Simulation summary

| crystal | system | functional | remark | result |
|---|---|---|---|---|
| wurtzite-structure GaN containing 16.7 at.% calcium and 16.7 at.% zirconium relative to total cations | (0001) film, ε_xx = ε_yy = 0%, single SQS cell (Ga₃₂Ca₈Zr₈N₄₈), single ferroelectric domain | LDA | the same calculation in r2SCAN+rVV10 missed its lab check | effective piezoelectric coefficient d33,f of a clamped film along the film normal 7.60 pm/V |
| Al/Ta co-substituted Pca2₁ Hf₀.₅Zr₀.₅O₂ (Al on 6.25% of cation sites, Ta on 6.25% of cation sites) | (001) film with ε_xx = ε_yy = 0% in the film plane, one quasirandom Hf₁₄Zr₁₄Al₂Ta₂O₆₄ supercell, monodomain, index 1 for the long axis, index 3 for the polarization direction relative to fluorite | r2SCAN | not checked against measurements | effective piezoelectric coefficient d33,f of a clamped film along the film normal -4.21 pm/V |
| Al/P co-substituted Pca2₁ Hf₀.₅Zr₀.₅O₂ (Al on 3.12% of cation sites, P on 3.12% of cation sites) | mechanically free, single Hf₁₅Zr₁₅AlPO₆₄ SQS, monodomain, long axis as 1, polarization as 3, sign of P taken from the fluorite reference | HSE06 | not checked against measurements | d33,f (clamped film, along c) -4.48 pm/V |